Computed values

1. CHCHNH2(a) → CHCHNH(a) + H(a) on the Al-terminated (100) face of NiAl: rev-vdW-DF2 N-H distance in the transition state (breaking bond) 1.24 Å, magnitude of the transition state's imaginary frequency (rigid slab) 965 cm-1, net Bader charge on the adsorbate in the transition state -1.54 e, zero-point correction to the forward barrier -0.17 eV
2. OH-functionalized amorphous SiO2 (4.1 groups/nm²), reaction O-H* + Si3H8 → O-SiH2(SiH3)* + SiH4 (first ligand exchange), 1.45 nm² supercell: HSE06-D3(BJ)//r2SCAN+rVV10 with a ωB97M-V cluster correction (remark: r2SCAN+rVV10 missed its lab check on barriers; one patch of a glass that a learned potential made) activation barrier (from the adsorbed state) 2.00 eV, transition-state energy (relative to the separated reactants) 1.17 eV, reverse barrier (from the adsorbed products) 2.68 eV, overall barrier (largest rise from any state to a later one, desorption included) 2.00 eV
3. the reaction Rh(CH2CHCH2)(CO)2* → Rh(CH2CHCH2)(CO)* + CO* on Rh(211) precovered with 11.2 H per nm², 1.07 nm² cell: rev-vdW-DF2 (remark: this method missed its lab check on clean surfaces' barriers) activation barrier from the adsorbed reactant 0.21 eV, energy of the transition state relative to the gas-phase reactant -3.13 eV
4. periclase (MgO), Cr_Mg, charge 0, spin 2, about D4h symmetry, nucleus: Mg with 6 O at 2.05 to 2.11 Å, 4.23 Å from the atom with the most spin, mean of 4 alike: DD-PBE0 on HSE06 geometries (remark: the isotropic part lacks core polarization) isotropic ²⁵Mg hyperfine coupling a -0.43 MHz, axial ²⁵Mg hyperfine coupling b (A∥ = a + 2b) -0.08 MHz
5. *CH3OH → *CH3O + *H on Mo(321) predosed with chlorine to 7.2 atoms nm⁻², surface cell area 1.11 nm²: r2SCAN+rVV10//rev-vdW-DF2 (remark: the same calculation in rev-vdW-DF2 missed its lab check on clean surfaces' barriers; any barrier to entering the layer is left out) energy of the transition state relative to the gas-phase reactant -0.81 eV
6. β-phase Si3N4(0001) with F and NH densities of 6.0 and 6.0 per nm², C atom (in C11H13Hf; bonded to H, 2 C and Hf; one of 10 alike) of reacted HfCp2Me2 (split into C11H13FHf (with F from the slab, with no bond to the surface) and CH3 (on Si)), at a coverage of 0.67/nm²: HSE06 ΔSCF on r2SCAN+rVV10 geometries (remark: not checked against measurements; other products may be lower) core-level C 1s binding-energy shift (relative to C bonded to H, 2 C and Hf in gaseous HfCp2Me2) -0.14 eV
7. amorphous HfO2/amorphous SiO2 stack sandwiched between TiN(001) electrodes with 1.7 additional oxygen atoms/nm², Ti atom (bonded to 5 N at 2.05 to 2.25 Å and 1 Si at 2.87 Å; 1.9 Å from the defect's centre; in the electrode's outer plane against the amorphous SiO2) at an O vacancy (2.0 Å into the amorphous SiO2 from the electrode's outer plane) in a stack: PBEsol ΔSCF on r2SCAN geometries (remark: atoms' shifts narrowly missed their lab check; one small model of the interface; the stack has a lower, rebuilt form) core-level Ti 2p binding-energy shift (relative to the same atom without the defect) -0.57 eV, initial-state part of the Ti 2p shift (relative to the same atom without the defect) -0.36 eV, final-state (screening) part of the Ti 2p shift (relative to the same atom without the defect) -0.21 eV
8. aqueous conversion of [Ca(C4H5O6)(H2O)7]⁺ (square antiprismatic, singlet, ligand bound by 1 carboxyl O, protonated at alcohol O ×2 and carboxyl O) to [Ca(C4H5O6)(H2O)6]⁺ (capped trigonal prismatic, singlet, ligand bound by 1 carboxyl O, protonated at alcohol O ×2 and carboxyl O), balanced by liquid water; ligand, in any protonation state: L-tartrate: ωB97M-V/SMD//B3LYP-D4 with no outer waters (remark: not checked against measurements) standard Gibbs energy change at 25 °C -1.6 kJ/mol
9. 4H-SiC (space group P63mc), Ga on Si's site next to interstitial H, in its lowest form at each charge: HSE06 (remark: the pair may not be bound; not checked against measurements) change in formation energy at a hydrostatic volume change of -1.5% (charge -2, Fermi level at the valence band top) 164 meV, change in formation energy at a hydrostatic volume change of +1.5% (charge -2, Fermi level at the valence band top) -162 meV, change in formation energy at -2% biaxial strain in the (001) plane (charge -2, Fermi level at the valence band top) 160 meV, change in formation energy at +2% biaxial strain in the (001) plane (charge -2, Fermi level at the valence band top) -530 meV, change in formation energy at -1% strain under uniaxial stress along [100] in the most favourable orientation (charge -2, Fermi level at the valence band top) -76 meV, change in formation energy at +1% strain under uniaxial stress along [100] in the most favourable orientation (charge -2, Fermi level at the valence band top) -146 meV
10. reaction Si2H6* → SiH3SiH2* + H* on Si-terminated CoSi2(111) precovered with 2.7 Me-amd per nm², 1.49 nm² cell, Me-amd: N,N'-dimethylacetamidinate: r2SCAN+rVV10//rev-vdW-DF2 (remark: the same calculation in rev-vdW-DF2 missed its lab check on clean surfaces' barriers; the layer has a lower arrangement that the search missed) activation barrier from the adsorbed reactant 0.75 eV, energy of the transition state relative to the gas-phase reactant 0.30 eV
11. amorphous gallium zinc oxide with an atomic Ga:Zn ratio of 1:5, O atom (bonded to 4 Zn; 3.10 Å from the defect) at an O vacancy holding two H (charge 0; as two H on metals; the missing O was bonded to 2 Ga and 1 Zn; nearest metals Ga at 1.8 Å, Zn at 2.0 Å, Ga at 2.8 Å, Zn at 3.2 Å and Zn at 3.3 Å): LAK on r2SCAN geometries (remark: such values missed their lab check; a learned potential made the glass; includes a lasting rearrangement of the glass; the sign means little, as η is near 1) quadrupole coupling C_Q of ¹⁷O -2.52 MHz
12. gaseous SnMe3(iPr), name: isopropyltrimethyltin: G0W0@ωB97X-D3(BJ)//ωB97X-D3(BJ) binding energy of occupied level 1 (counted from the highest, with levels of like energy grouped) 9.2 eV